Simulation summary

Calculations on the second intermediate in the aqueous cleavage of the Si-N bond of Si(NHSiH3)(NH2)2-NH2 (a cluster model of silicon nitride) by acid hydrolysis with H3O⁺ (3 further explicit waters, etchant at 1 mol/L, associative path; at this point: adduct) with ωB97M-V/SMD//B3LYP-D4 yield a WBI(Si–N_leaving) of 0.39, an IAO charge on the central Si atom of 1.72 e, a partial charge on the leaving nitrogen from intrinsic atomic orbital analysis of -0.77 e and a Wiberg bond order (WBO) of the new silicon–oxygen bond of 0.56. With r2SCAN-D4//ωB97X-D3(BJ), we obtain for the gas-phase dissociative ionization e⁻ + GeMe(vinyl) → Ge(vinyl)⁺ + CH3 + 2 e⁻ (remark: not checked against measurements) a thermochemical threshold Eth(0 K) of 9.50 eV. Calculations on O-site vacancy in the amorphous phase of In2O3 with HSE06 (relaxed in HSE06) + transition-state theory with r2SCAN prefactors (remark: a learned potential made the glass; not checked against measurements) yield a σEa of the defect diffusion coefficient over samples, charge +2, 100 to 400 °C of 0.25 eV. Calculations on N on the O sublattice at the 180° domain boundary on (010) in polar orthorhombic Hf0.5Zr0.5O2 (Pca2_1, No. 29) (wall propagation by O passage through the cation plane, tetragonal mode flipped with zero polar-layer shift (local Pbca stacking), (001)-layered cations, defect charge -1, 4-fold O site at (0.25, 0.25, 0.25) of the nonpolar prototype cell, areal defect density 1/(53 Å²)) with r2SCAN on r2SCAN+rVV10 geometries (remark: not checked against measurements; uncorrected for its images' field, which can attract the wall) yield a migration barrier for the domain-wall step through the defect, easier direction of 0.793 eV, an energy barrier for the domain wall to step through the defect in the harder direction of 0.796 eV, an overall migration barrier of the domain wall past the defect in the easier direction of 0.864 eV and an overall energy barrier for the domain wall to pass the defect, harder direction of 0.875 eV. Calculations on the aqueous complexation reaction [In(H2O)6]³⁺ + SO4²⁻ = [In(SO4)(H2O)5]⁺ + H2O (ligand, in any protonation state: sulfate) with ωB97M-V/SMD//B3LYP-D4 with 12 explicit outer waters plus a DLPNO-CCSD(T) correction found without them (remark: the same calculation in ωB97M-V/SMD missed its lab check; the method's mean absolute error on like measurements is 2.3 log units) yield a base-10 logarithm of the binding constant K at 25 °C of 8.3. Calculations on the H_i-N_O complex in α-aluminium oxide (charge +1, spin 1/2, about C1 symmetry, nucleus: O with 4 Al at 1.86 to 2.00 Å, 2.68 Å from the atom with the most spin) with hybrid DFT (HSE06) yield a p-orbital spin population in the atom's PAW sphere of 0.032 electrons. With B2GP-PLYP-D3(BJ)//ωB97X-D3(BJ), we obtain for the gas-phase dissociative ionization e⁻ + SiCpCl3 → SiCpCl2 + Cl⁺ + 2 e⁻ (remark: not checked against measurements) a thermochemical threshold Eth(0 K) of 17.59 eV. With rev-vdW-DF2, we obtain for CH3C(C)C(CH)CH3 on the (0001) surface of ruthenium a q_Bader(ads) of -0.84 e, a ΔWF on adsorption, 1.02 nm² per adsorbate of -0.79 eV and a largest harmonic frequency of the adsorbed species of 3025 cm-1. Calculations on gaseous CHFBrI (name: bromofluoroiodomethane) with r2SCAN-D4//ωB97X-D3(BJ) (remark: this method's mean absolute error is over its lab check's limit) yield a vertical IP of 9.60 eV. With HSE06-D3(BJ)//r2SCAN+rVV10, we obtain for the etch step (*NH)2(*O)Si(OH) + HF(g) → (*NH)2(*O)SiF + H2O(g) (HF replacing OH, with a neighbouring group of the surface as the proton's relay) on amorphous Si2N2O with 1.7 NH2, 3.4 OH and 3.4 NH per nm² (at the Si that starts bonded to O at 1.62, O at 1.66, N at 1.70 and N at 1.73 Å, whose 1.62 Å bond breaks, 1.18 nm² cell) (remark: its edge-sharing tetrahedra may be unusually reactive; one patch of a glass that a learned potential made; one site of one small amorphous model; the surface is metastable, as it has a lower form) a calculated thin-slab E_gap incl. surface states after reaction and desorption of any volatile product of 5.19 eV, a highest occupied orbital energy ε_HOMO of the slab relative to E_vac (post-step, any volatile product removed) of -6.20 eV and a lowest unoccupied energy level of the slab relative to vacuum after the reaction step and removal of any gaseous product of -1.01 eV. With harmonic transition-state theory on optB88-vdW//rev-vdW-DF2, we obtain for the reaction CHCCCCH* → CHCCC* + CH* on Mo(110) (remark: the same calculation in rev-vdW-DF2 missed its lab check on barriers) a log10 of the forward rate constant in s⁻¹ at 200 °C of 8.2, a log10 of the forward rate constant in s⁻¹ at 300 °C of 9.1, a log10 of the forward rate constant in s⁻¹ at 400 °C of 9.7 and a log10 of the reverse rate coefficient in s⁻¹ per surface site at 300 °C, for unit coverages of the reacting species of 1.7. With DD-RSH-CAM, we obtain for a B_i center in 2H-molybdenum(IV) selenide (remark: a lower state may be missing; this method missed its lab check on levels) a zero-phonon line energy E_ZPL for capture of a hole by the defect with charge -1 of 0.71 eV, a lattice relaxation energy for hole capture by the -1 charge state of 0.33 eV, a mean phonon energy ħω for hole capture at q = -1 of 48 meV, a S (Huang–Rhys, lower bound) for h⁺ capture at q = -1 of 6.9, a classical barrier ΔEb for non-radiative hole capture in the -1 charge state of 0.11 eV and an emission peak energy for radiative hole capture in charge state -1 of 0.38 eV. Calculations on AgCd in Pm-3m with DFT (r2SCAN) (remark: the lattice has imaginary phonons at 295 K in one or more functionals) yield a cell length a of 3.3454 angstrom. Measurements on AgCd (Pm-3m) find a = 3.34 Å (CsCl type (B2)). With HSE06 (partly with r2SCAN force constants) + T-matrix and Boltzmann transport, we obtain for an Y_C center in 4H-carborundum (4H, C k site, +3 charge state, off-center Y, resembling a vacancy–interstitial pair, free-carrier scattering neglected, defect concentration 1×10²⁰ cm⁻³) (remark: the same calculation in r2SCAN missed its lab check on dopants that give free carriers; from a small supercell, whose images affect the defect strongly) a mean inverse phonon lifetime at 2 THz from the defect mass difference alone of 0.65 ns⁻¹, a mean inverse phonon lifetime at 3 THz from the defect mass difference alone of 4.4 ns⁻¹, a mean inverse phonon lifetime at 4 THz from the defect mass difference alone of 24 ns⁻¹, a mean inverse phonon lifetime at 6 THz from the defect mass difference alone of 330 ns⁻¹, a mean inverse phonon lifetime at 8 THz from the defect mass difference alone of 98 ns⁻¹ and a mean inverse phonon lifetime at 12 THz from the defect mass difference alone of 69 ns⁻¹. With r2SCAN+rVV10, we obtain for the etch step (*Ge)2(*GeCl)GeCl + HCl(g) → (*Ge)2GeCl2 + *GeHCl (HCl breaking the Ge-Ge dimer bond) on Ge(100)-(2×1), with one Cl on each dimer atom (1.28 nm² cell) a zero-point energy contribution to the activation energy from the adsorbed state of -0.06 eV, a ZPE(TS) − ZPE(separated reactants) of -0.03 eV, a change in zero-point energy on adsorption, before reaction of 0.02 eV and a ZPVE correction to ΔE_rxn (product relative to separated reactants) of 0.05 eV. With r2SCAN+rVV10, we obtain for the O_Se substitution with a neighbouring V_Se on the far side of free-standing 1L 2H-WSe2 (remark: a lower bound, as the guest's own compounds aren't counted; not checked against measurements) a defect formation energy in the neutral charge state, W-rich limit, O2 gas as the O reservoir of -0.66 eV and a defect formation energy in the neutral charge state, Se-rich limit, O2 gas as the O reservoir of 0.96 eV. With scalar-relativistic r2SCAN, we obtain for the Ar + Cu system (two neutral atoms in free space) (spin treatment: unrestricted, state: lowest found) a N↑ − N↓ at 0.2 Å separation of 3, a N↑ − N↓ at 0.25 Å separation of 1, a N↑ − N↓ at 0.3 Å separation of 1, a N↑ − N↓ at 0.35 Å separation of 1, a N↑ − N↓ at 0.4 Å separation of 3 and a N↑ − N↓ at 0.45 Å separation of 3. With LAK on r2SCAN geometries, we obtain for an O atom (bonded to 1 In, 1 Ga and 1 Zn; 2.85 Å from the defect) at an O vacancy holding two H (charge +2; as one H on metal and a hydroxyl; the missing O was bonded to 2 In, 1 Ga and 1 Zn; nearest metals In at 2.0 Å, Zn at 2.1 Å, Ga at 2.3 Å, In at 2.8 Å and Zn at 3.2 Å) in InGaZnO4 in the amorphous state (remark: such values missed their lab check; a learned potential made the glass) an electric quadrupole coupling constant C_Q of the O-17 nucleus of 4.44 MHz. Calculations on a shorted capacitor of wurtzite AlN (0001) between Mo(110) electrodes (8 cation planes thick, bcc Mo strained to fit the film, abrupt single-domain model, polarized from bottom to top, with one N moved from the film's outermost layer into the electrode at the top interface, one per 42 Å², neutral cell, planes counted from the interface that the polarization points away from) with r2SCAN+rVV10 (remark: not checked against measurements) yield a DOS at the Fermi level in cation layer 1 of 0.0087 per eV per cation, a DOS at the Fermi level in cation layer 2 of 0.00072 per eV per cation, a DOS at the Fermi level in cation layer 3 of 8.1e-05 per eV per cation, a DOS at the Fermi level in cation layer 4 of 2.4e-05 per eV per cation, a DOS at the Fermi level in cation layer 5 of 8.8e-05 per eV per cation and a DOS at the Fermi level in cation layer 6 of 0.00089 per eV per cation. With HSE06 on r2SCAN+rVV10 geometries, we obtain for ZrO2 in the tetragonal P42/nmc phase with 6.25% silicon substitution on the cation sublattice (film constrained in plane to the (111) net of the polar phase, biaxially strained by -2%, own lowest-energy orientation, alloy modeled by one Zr30Si2O64 SQS) (remark: not checked against measurements) a calculated bandgap (counting any defect levels) of 5.70 eV. With PBE0-D3(BJ) on r2SCAN+rVV10 geometries, we obtain for the reaction Si-CH3 + HF → Si-F + CH4 of one molecule with one Si-CH3 bond in methylated silica glass (SiCOH) with three Si atoms per methyl group (simulation cell Si30C10O55H30) (attack on Si bonded to 3 O and 1 C, cleaving one typical 1.83 Å bond to C that carries 3 H and 1 Si, at 110°, 110° and 112° to that bond) (remark: not checked against measurements; the glass is a bond-switching model) a reactant complex energy with respect to the isolated molecule and the empty glass of -0.41 eV. Calculations on the reaction C4H10O3P* + H2O → BuPO3H2 + OH* at a full inhibitor layer of butylphosphonic acid (bound by BuPO3H2 → PC4H10O3* + ½ H2; 5.4 per nm²) on clean W(110) (1.48 nm² periodic slab, gas held at 10 Pa) with transition-state theory on optB88-vdW//r2SCAN+rVV10 (remark: r2SCAN+rVV10 missed its lab check on layers' densities and losses; other bonds change too; the loss may only thin the layer) yield a log10 of the site-normalized net reaction rate in s⁻¹ at 150 °C, with competing channels neglected of -11.2, a log10 of the site-normalized net reaction rate in s⁻¹ at 250 °C, with competing channels neglected of -9.0, a log10 of the site-normalized net reaction rate in s⁻¹ at 350 °C, with competing channels neglected of -7.5 and a log10 of the site-normalized net reaction rate in s⁻¹ at 450 °C, with competing channels neglected of -6.4. Calculations on lone Ga adatom on a suspended h-BN sheet, one layer thick, with one SW defect (landing site for approach from below) with r2SCAN+rVV10 (remark: this method missed its lab check; the atom heals the defect) yield a h above the central plane of the sheet of -2.39 angstrom. Calculations on GaMe3 adsorbed on bare monoclinic HfO2(001) (coverage 0.95 per nm², intact) with r2SCAN+rVV10 (remark: the surface is metastable, as it has a lower form) yield a total Bader charge summed over the adsorbate atoms, net of nuclear charge of 0.02 e and an adsorption-induced change in vacuum level, ΔE_vac of -0.29 eV. Calculations on crystalline silicon (Fd-3m) with 9.2×10²⁰ cm⁻³ of tellurium impurities occupying 1.85% of the lattice sites (neutral dopants on a regular lattice, r2SCAN cell of the dopant-free crystal, SOC off) with HSE06 on r2SCAN geometries (remark: not checked against measurements) yield a band velocity renormalization v/v_undoped at the Fermi surface (corrected for Brillouin-zone folding) of 0.92, a spectral weight retained by the unfolded band at EF of 74 %, a relative Te weight in the band's Fermi-surface states of 13 % and a site-projected band weight at the Fermi surface (replaced atom, before doping) of 1.9 %. Calculations on the gas-phase dissociative ionization e⁻ + TaClBr2 → TaClBr + Br⁺ + 2 e⁻ with CCSD(T)//ωB97X-D3(BJ) (remark: not checked against measurements; a ground state's spin is unsure) yield a thermochemical threshold Eth(0 K) of 15.66 eV. With r2SCAN-D4/SMD//B3LYP-D4, we obtain for the oxidation of the Ge–Si bond in the SiGe cluster model GeH2(SiH3)-SiH3 by HO2⁻ in water (stepwise oxidation mechanism, 6 additional explicit waters, etchant concentration 1 mol/L) (remark: this method missed its lab check; ωB97M-V's barriers for Ge and SiGe are far above those from measured etch rates) a maximum Gibbs energy rise from the reactants or any minimum to a later transition state at 25 °C of 34.8 kJ mol⁻¹ and a log10 of the Eyring rate constant per bond (s⁻¹) at 25 °C and 1 M etchant of 6.7. Calculations on an O atom (bonded to 3 In at 2.03 to 2.11 Å) in amorphous indium-gallium oxide (1:1 In:Ga) (quenched sample no. 4, free of defects) with LAK on r2SCAN geometries (remark: such values missed their lab check; a learned potential made the glass) yield an electric quadrupole coupling constant C_Q of the O-17 nucleus of 5.08 MHz. Calculations on tetragonal (P42/nmc) Hf0.5Zr0.5O2 with Co on 3.12% of the cation sites and compensating vacancies on 1.56% of the O sites (stress-free, one quasi-random Zr16Hf15CoO63 cell) with DFT (LDA) (remark: not checked against measurements; the cell is held, and may deform if free) yield an ε∞ (mean) of 5.44. Calculations on the reaction HCl(g) → HCl(surface, split or whole) on Si(100)-(2×1), with one H on each dimer atom, after adsorbing 1.7 HCl per nm² (1.18 nm² cell) with r2SCAN+rVV10 (remark: this method missed its lab check on metals; a rebuilt layer, which a real surface needn't reach) yield a mean energy change of the reaction on going from zero to this coverage of -1.07 eV and a mean differential reaction energy over the coverage step from 0.8 per nm² to this coverage of -1.08 eV. Calculations on gaseous GaMeBr (name: bromo(methyl)gallium) with ωB97X-D3(BJ) yield a zero-point vibrational energy of 0.985 eV, a lowest vibrational frequency in the harmonic approximation of 81 cm-1 and a maximum harmonic vibrational wavenumber of 3185 cm-1. With B2GP-PLYP-D3(BJ)//ωB97X-D3(BJ), we obtain for the SiHFI + I⁺ + 2e⁻ channel in the electron ionization of gas-phase SiHFI2 (remark: not checked against measurements) a thermochemical threshold Eth(0 K) of 13.40 eV.